{"formula": "Hf3Se4Te2", "sg": "C2/m", "case": "at 1 GPa", "xc": "r2SCAN+D3(BJ)", "distance from Te to its farthest first-shell neighbor [Å]": 2.868, "relative change in volume ΔV/V0 [%]": -3.346}